Within B2GP-PLYP-D3(BJ)//ωB97X-D3(BJ), the gas-phase ion-pair formation e⁻ + B(SiMe3)Cl2 → B(SiMe3)Cl⁺ + Cl⁻ + e⁻ (remark: not checked against measurements) is found to have a thermochemical threshold energy at 0 K of 7.79 eV. Within HSE06+D3(BJ)//r2SCAN+rVV10, a 2-atom Ru cluster on bare Ge(100), with buckled dimers (p(2×2)) (lowest form found, including any reaction with the surface) (remark: the same calculation in r2SCAN+rVV10 missed its lab check; an atom lies within the surface; includes the cost of raising sunken adatoms to the surface; it reacts with the surface, and a lower structure may well be missing; the program warned about an electronic state) is found to have a binding energy per atom against isolated adatoms (positive if bound) of 0.43 eV. Ni interstitial in a-Ni60Nb40 (relaxation started from the biggest holes in the network, averaged over sites) was studied in r²SCAN (remark: this method missed its lab check; a learned potential made the glass; other atoms move most in some hops; single hops understate the barrier to diffusion), where its barrier of the easiest single hop equals 1.31 eV. Within r2SCAN-D4//ωB97X-D3(BJ), the homogeneous gas reaction in which RhCl(PF3)2 and BH3 swap ligands to yield RhH(PF3)2 and BH2Cl (remark: not checked against measurements) is found to have a reaction enthalpy at 298 K of 4.4 kJ/mol. Zr(NMe2)4 adsorbed on Si(100)-(2×1), with one F on each dimer atom (coverage 0.85 per nm², intact) was studied in RPBE-D3//r2SCAN+rVV10 (remark: not checked against measurements; at best metastable, as a reacted form is lower in r2SCAN+rVV10), where its adsorption energy (negative if bound) equals -1.02 eV. the reaction SiO* → O* + Si* on Si-terminated PtSi(011) (axes b < a < c) was studied in harmonic transition-state theory on r2SCAN+rVV10//rev-vdW-DF2 (remark: the same calculation in rev-vdW-DF2 missed its lab check on barriers), where its log10 of the forward rate constant in s⁻¹ (200 °C) equals 0.3, its log10 of the forward rate constant in s⁻¹ (300 °C) equals 2.6, its log10 of the forward rate constant in s⁻¹ (400 °C) equals 4.1 and its log10 of the reaction probability per collision from the gas (300 °C) equals 0.0. A surface O atom (bonded to Si, and to Al of the adsorbate; 0.4 Å below the adsorbate-free surface's top heavy atom; one of 3 alike) beside the adsorbed product of the step O-H* + (O)2AlCl* → (O)3Al* + HCl (earlier: AlCl3 monomer binds at O-H and loses Cl as HCl, then the grafted group loses Cl as HCl to another O-H) on a-SiO2 with OH coverage of 4.1 nm⁻² (surface coverage 0.69 nm⁻²) was studied in r2SCAN+rVV10 (remark: one small patch, and a learned potential made the glass; the surface is metastable, as it has a lower form; the product may have lower forms), where its bond length O-Si equals 1.62 Å and its bond length O-Al (to the adsorbate) equals 1.75 Å. Within GGA-PBEsol, interstitial Ca in 3C-SiC (F-43m) (in the lowest form on its migration path) (remark: a rival form or path lies close; not checked against measurements) is found to have a relaxation volume (charge +2, Fermi level at the valence band top) of 20.7 Å³ and a relaxation volume (charge +2, Fermi level at the conduction band bottom) of 19.4 Å³. an isolated pair of neutral Cu and Mo atoms (lowest electronic state found, head-on collision, by centre-of-mass energy) was studied in scalar-relativistic ωB97M-V (remark: not checked against measurements), where its distance of closest approach (at 1 eV) equals 1.879 Å, its distance of closest approach (at 3 eV) equals 1.753 Å, its distance of closest approach (at 10 eV) equals 1.537 Å, its distance of closest approach (at 30 eV) equals 1.298 Å, its distance of closest approach (at 100 eV) equals 1.036 Å and its distance of closest approach (at 300 eV) equals 0.812 Å. The reaction RuO4 → RuO3* + O* at a full inhibitor layer of methanesulfonic acid (bound by MeSO3H → CH3SO3* + ½ H2; 5.4 per nm²), less one molecule per cell, on bare copper(111) (simulation cell cross-section 1.48 nm²) was studied in r2SCAN+rVV10 (remark: the inhibitors move aside, over an unknown barrier; the reference layer relaxed to a lower form), where its Bader charge of the reacting Cu atom at the transition state equals 0.26 e, its Bader charge of the reacting Ru atom at the transition state equals 1.65 e and its Bader charge of the reacting O atom at the transition state equals -1.00 e. The reaction SiH4 → SiH3* + H* (dissociative adsorption) on bare TiN(100) (1.16 nm² cell) was studied in rev-vdW-DF2//r2SCAN+rVV10 (remark: not checked against measurements; its electronic state is in doubt), where its adsorption energy before reaction (negative if bound) equals -0.36 eV and its reaction energy (from the separated reactants to the product) equals -0.01 eV. Within scalar-relativistic PBE0, the Cd + Tl system (two neutral atoms in free space) (zero of energy at infinitely separated atoms, lowest electronic state obtained) (remark: not checked against measurements) is found to have an interaction energy (0.9 Å apart) of 517.3 eV, an interaction energy (1 Å apart) of 331.0 eV and an interaction energy (1.1 Å apart) of 216.1 eV. Within rev-vdW-DF2, an ordered monolayer of the phosphonic acid C6H6F9O3P (R-PO(OH)2 → RPO3H* + H*, R = 1H,1H,2H,2H-perfluorohexyl, H* on a surface anion) on bare α-Al2O3(0001) (2.04 molecules per nm², 2 per cell) (remark: protons moved, so the layer isn't quite the equation's product; includes a rearrangement of the surface) is found to have a number of gauche bonds in the tails of 0 per cell, a mean number of bonds to the surface of 3 per molecule and a mean bond length from the molecule's O to the surface's Al of 1.84 Å. Mo(CH2CHCH)_ads → Mo_ads + CH2CHCH_ads on molybdenum (110) was studied in optB88-vdW//rev-vdW-DF2 (remark: the same calculation in rev-vdW-DF2 missed its lab check), where its activation barrier from the adsorbed reactant equals 0.31 eV. PF3 adsorbed on Rh(111) with an P precoverage of 5.1 nm⁻² (cell cross-section 1.57 nm^2) was studied in optB88-vdW//rev-vdW-DF2 (remark: the same calculation in rev-vdW-DF2 missed its lab check on clean surfaces; the surface itself rearranges; the clean surface's cell may differ in width), where its change in adsorption energy from the clean surface (positive if weaker) equals 0.36 eV. Within PBE0-D3(BJ) on r2SCAN+rVV10 geometries, one CO2 molecule in Si42C10O64 model of amorphous silicon oxycarbide containing 9 at.% carbon and no hydrogen (remark: not checked against measurements; the glass is a bond-switching model; for the intact gas, which may also react with the glass; in some cells one of the path's saddles is unconfirmed, so the barrier may be too low) is found to have a barrier to permeation (highest point of the easiest path through the glass, relative to the free gas, median over 5 cells) of 0.43 eV and a barrier to diffusion (highest point of the easiest path through the glass, relative to the lowest site, median over 5 cells) of 0.90 eV.